Si, N_i–Te_Si pair, charge +1, Cs symmetry by PBEsol at r²SCAN's lattice → mean bond length d_N–Si from the defect N to its 3 nearest Si atoms (64-atom host supercell, 1×1×1 k-mesh) 1.740 Å